Q: What does r2SCAN+rVV10 give for monoclinic C14H15NO2S2 (#4)?
A: The computed lowest direct bandgap is 3.64 eV.

Q: What does HSE06 give for ZrIrPdGa (F-43m)?
A: The computed band gap is 0.00 eV.

Task: estimate the r²SCAN result for cubic Y-Ru-Ir compound Y2RuIr (#225).
Answer: spectral position of the reflectivity minimum 430 nm and reflectivity at the dip 33 %

Task: estimate the r²SCAN result for orthorhombic Cu-Ag-Au compound Cu2AgAu8 (#65).
Answer: C_abs/V of a small sphere in water (400–700 nm) 28 μm²/μm³ and C_abs/V of a small sphere in water (700–1350 nm) 2.2 μm²/μm³

Task: estimate the r²SCAN result for NbMnNi4 (C2/m) (remark: metallic, and in good metals electrons carry most of the heat).
Answer: B/G 2.57, vl 5.77 km s⁻¹, shear wave velocity 2.92 km s⁻¹, mean sound speed 3.27 km s⁻¹, ΘD 424 K and minimal lattice thermal conductivity (k_min) 1.2 W/(m·K)

Q: What does r2SCAN+rVV10 give for orthorhombic BiCs5F2O4 (#38)?
A: The computed band gap is 2.55 eV.

Q: What does r2SCAN+rVV10 give for triclinic C26H32Cl2MnN4O2 (#2)?
A: The computed lowest direct bandgap is 2.78 eV.

Task: estimate the r²SCAN result for orthorhombic Ni4InSi (nickel indium silicide) (#26).
Answer: maximum ρλ over the transport axes 34.1 ×10⁻¹⁶ Ω m²

Task: estimate the r²SCAN result for the 121Sb Mössbauer spectrum of tetragonal RhPdSb (rhodium palladium antimonide) (#129).
Answer: isomeric shift of Sb referred to InSb 1.55 mm/s, quadrupole coupling eQV_zz at the Sb site 5.49 mm/s, principal EFG component Vzz at the Sb site -12.5 ×10²¹ V/m² and η of the EFG at Sb 0.00

Q: What does r²SCAN give for orthorhombic La-Zn-In compound La2Zn5In (#63)?
A: The DOS at the Fermi level is 0.50 per eV per atom.

Q: What does r²SCAN give for monoclinic ClF6Rb2Sb (#12)?
A: The effective mass of electrons is 1.10 m_e.

Task: estimate the r2SCAN+rVV10 result for monoclinic Tm2YIn3Te6 (thulium yttrium indium telluride) (#12).
Answer: cell volume per atom 32.7 Å³ per atom

Task: estimate the r2SCAN+rVV10 result for monoclinic C8H12Br4 (#14).
Answer: effective mass of electrons 2.10 m_e

Q: What does r²SCAN give for tetragonal Dy-Fe-Al compound DyFe4Al8 (#139)?
A: The cell volume per atom is 14.6 Å³ per atom.

Q: What does r²SCAN give for orthorhombic Mg-Zn-Ga compound Mg3Zn5Ga6 (#59)?
A: The mean atoms-in-molecules (AIM) charge on Mg is 1.58 e, the mean atoms-in-molecules (AIM) charge on Zn is -0.33 e and the mean atoms-in-molecules (AIM) charge on Ga is -0.51 e.

Q: What does r²SCAN give for trigonal KNpMoO6 (potassium neptunium molybdenum oxide) (#163)?
A: The enthalpy of formation is -2.52 eV atom⁻¹.